hybrid DFT (HSE06) gives a near-interface H_i at the GaN(11̄00)/SiO₂ interface (depth 1.3 Å in GaN from interface 2, N-bonded (1) at charge +1, Ga-bonded (3) at charge -1) (remark: one site in one model; a metastable level; the H stays a proton, with its electrons on the stack's own atoms; its depth differs with its charge; this method missed its lab check; includes rebonding) a trap energy ET − Ev in GaN band-edge reference, vertical transition -1 → 0 of 1.04 eV, a lattice relaxation energy following the vertical -1 → 0 transition of 1.90 eV and a mass-weighted structural difference between the equilibrium geometries in charge states 0 and -1 of 12.1 amu^½ Å.
hybrid DFT (HSE06) predicts that N-vacancy defect near the interface between Al₂SiO₅ and GaN(0001) (GaN side of interface 1, the Ga-face (0001) of GaN facing Al₂SiO₅, 1.5 Å in, 4 Ga neighbours) (remark: one site in one model; one charge is only metastable; a charge may be bound only by the small cell; this method missed its lab check) has a trap energy ET − Ev in GaN band-edge reference, vertical transition -2 → -1 of 3.83 eV, a lattice relaxation energy following the vertical -2 → -1 transition of 0.53 eV and a mass-weighted structural difference between the equilibrium geometries in charge states -1 and -2 of 2.5 amu^½ Å.
hybrid DFT (HSE06) predicts that interstitial H near the interface of Si3N4 on GaN(1-100) (2.2 Å into the GaN from interface 2, bonded to 1 N at charge +1, bonded to 3 Ga at charge -1) (remark: one site in one model; a metastable level; its rebonding leaves an atom further out short of a bond; the defect moves or rebonds away from this site; the H stays a proton, with its electrons on the stack's own atoms; this method missed its lab check; includes rebonding) has a trap energy ET − Ev in GaN band-edge reference, vertical transition -1 → 0 of 1.04 eV, a lattice relaxation energy following the vertical -1 → 0 transition of 1.73 eV and a mass-weighted structural difference between the equilibrium geometries in charge states 0 and -1 of 6.6 amu^½ Å.
hybrid DFT (HSE06) gives near-interface V_Ga, fully strained (pseudomorphic) Al₀.₅Ga₀.₅N on GaN(0001) (1.0-Å depth in GaN relative to interface 1, (0001) (Ga-polar) GaN face adjoining Al₀.₅Ga₀.₅N, bonded to 4 N atoms) (remark: one site in one model; this method missed its lab check) a trap energy ET − Ev in GaN band-edge reference, vertical transition 0 → -1 of 1.85 eV, a lattice relaxation energy following the vertical 0 → -1 transition of 0.48 eV, a trap energy ET − Ev in GaN band-edge reference, vertical transition -1 → 0 of 0.85 eV, a lattice relaxation energy following the vertical -1 → 0 transition of 0.52 eV and a mass-weighted structural difference between the equilibrium geometries in charge states 0 and -1 of 1.7 amu^½ Å.
hybrid DFT (HSE06) gives a Ga vacancy near the HfO₂/GaN(0001) interface (3.5-Å depth in GaN relative to interface 1, (0001) (Ga-polar) GaN face adjoining HfO₂, bonded to 4 N atoms) (remark: one site in one model; a metastable level; includes a wider rearrangement of the stack; a broken-symmetry spin state; this method missed its lab check; includes rebonding) a trap energy ET − Ev in GaN band-edge reference, vertical transition +1 → 0 of 3.42 eV, a lattice relaxation energy following the vertical +1 → 0 transition of 1.60 eV and a mass-weighted structural difference between the equilibrium geometries in charge states +1 and 0 of 26.4 amu^½ Å.
hybrid DFT (HSE06) gives an Al-vacancy defect near the interface of pseudomorphically strained Al₀.₂₅Ga₀.₇₅N on GaN(0001) (6.1 Å into the Al₀.₂₅Ga₀.₇₅N from interface 2, the N-face (0001̄) of GaN against Al₀.₂₅Ga₀.₇₅N, site bonded to 4 N) (remark: one site in one model; a metastable level; the defect moves or rebonds away from this site; a broken-symmetry spin state; this method missed its lab check; includes rebonding) a trap energy ET − Ev in GaN band-edge reference, vertical transition +2 → +1 of 1.94 eV, a lattice relaxation energy following the vertical +2 → +1 transition of 0.95 eV and a mass-weighted structural difference between the equilibrium geometries in charge states +2 and +1 of 12.0 amu^½ Å.